Simulation summary

Within r2SCAN+rVV10, monoclinic dipotassium cyanamide [No. 12] is found to have a D<sub>calc</sub> of 2.24 g cm⁻³, an E<sub>hull</sub> (compound itself excluded from the hull) of -167 meV per atom and a cohesive energy per atom of 4.46 eV per atom. CsSrCl3 [Cmcm] was studied in DFT-r2SCAN, where its D<sub>calc</sub> equals 3.15 g cm⁻³, its E<sub>hull</sub> (compound itself excluded from the hull) equals 11 meV per atom and its cohesive energy per atom equals 3.90 eV per atom. Within DFT-r2SCAN, monoclinic Ba<sub>2</sub>Cu(PO<sub>4</sub>)<sub>2</sub> [No. 12] is found to have a D<sub>calc</sub> of 4.21 g cm⁻³, an E<sub>hull</sub> (compound itself excluded from the hull) of -11 meV per atom and a cohesive energy per atom of 5.56 eV per atom. monoclinic Ca<sub>2</sub>ZnGe [No. 11] was studied in DFT-r2SCAN, where its D<sub>calc</sub> equals 3.63 g cm⁻³, its E<sub>hull</sub> (compound itself excluded from the hull) equals 32 meV per atom, its cohesive energy per atom equals 2.94 eV per atom and its DOS at the Fermi level equals 0.07 per eV per atom.